{"formula": "Sr₄SiAs₄", "sg": "P4̄3n", "xc": "r²SCAN+rVV10", "G-modulus [GPa]": 31, "Young modulus [GPa]": 77}
{"formula": "RuFe₃O₆", "sg": "R3", "xc": "r²SCAN+U", "G-modulus [GPa]": 70, "Young modulus [GPa]": 189}
{"formula": "Ga₂CdHg₃Mg₂Cu₂Te₁₀", "sg": "C2", "xc": "r²SCAN+rVV10", "G-modulus [GPa]": 17, "Young modulus [GPa]": 45}
{"formula": "CuAu-ordered InAgS₂", "xc": "r²SCAN+rVV10", "G-modulus [GPa]": 14, "Young modulus [GPa]": 39}
{"formula": "TaTiCNBr₂", "sg": "Pmm2", "xc": "r2SCAN", "G-modulus [GPa]": 28, "Young modulus [GPa]": 68}
{"formula": "V₄P₇", "sg": "P4̄m2", "xc": "r2SCAN", "G-modulus [GPa]": 90, "Young modulus [GPa]": 225}
{"formula": "MoAlO₄", "sg": "C2/m", "xc": "r2SCAN", "G-modulus [GPa]": 147, "Young modulus [GPa]": 370}
{"formula": "RuAsSe", "sg": "Pc", "xc": "r²SCAN+rVV10", "G-modulus [GPa]": 102, "Young modulus [GPa]": 249}
{"formula": "PdCu₃Pb₂O₇", "sg": "P2/m", "xc": "r2SCAN", "G-modulus [GPa]": 37, "Young modulus [GPa]": 101}
{"formula": "InLaCa₃O₄", "sg": "I4mm", "xc": "r2SCAN", "G-modulus [GPa]": 58, "Young modulus [GPa]": 144}
{"formula": "Al₆LiSi", "sg": "R3̄m", "xc": "r²SCAN+rVV10", "G-modulus [GPa]": 33, "Young modulus [GPa]": 83}
{"formula": "Gd2MoO6", "sg": "C2/c", "xc": "r2SCAN", "G-modulus [GPa]": 55, "Young modulus [GPa]": 142}
{"formula": "NbBe₂LiO₄", "sg": "P6₃/mmc", "xc": "r2SCAN", "G-modulus [GPa]": 130, "Young modulus [GPa]": 315}
{"formula": "Ba₂Hf₂O₂F₁₀", "sg": "C2/m", "xc": "r²SCAN+rVV10", "G-modulus [GPa]": 29, "Young modulus [GPa]": 75}
{"formula": "Cs2RbH3", "sg": "P-3m1", "xc": "PBEsol", "G-modulus [GPa]": 11, "Young modulus [GPa]": 26}
{"formula": "AlGaNiLi", "sg": "F4̄3m", "xc": "r2SCAN", "G-modulus [GPa]": 68, "Young modulus [GPa]": 171}
{"formula": "ZnCdAs₄", "sg": "Pc", "xc": "r2SCAN", "G-modulus [GPa]": 28, "Young modulus [GPa]": 72}
{"formula": "Ta4FeP", "sg": "P4/mcc", "xc": "r2SCAN", "G-modulus [GPa]": 119, "Young modulus [GPa]": 303}
{"formula": "ClF₈B", "sg": "Amm2", "xc": "r²SCAN+rVV10", "G-modulus [GPa]": 11, "Young modulus [GPa]": 27}
{"formula": "TiRh₂MgO₆", "sg": "R3", "xc": "r²SCAN+U", "G-modulus [GPa]": 93, "Young modulus [GPa]": 245}
{"formula": "AlGaCo₃Cu₅O₁₀", "sg": "R3m", "xc": "r²SCAN+U", "G-modulus [GPa]": 74, "Young modulus [GPa]": 196}
{"formula": "V₂LuLaO₆", "sg": "Pmn2₁", "xc": "r²SCAN+U", "G-modulus [GPa]": 85, "Young modulus [GPa]": 222}
{"formula": "RbSb₂O₈P", "sg": "C2/c", "xc": "r2SCAN", "G-modulus [GPa]": 56, "Young modulus [GPa]": 140}
{"formula": "Al2SeO6", "sg": "Pnnm", "xc": "r2SCAN", "G-modulus [GPa]": 119, "Young modulus [GPa]": 291}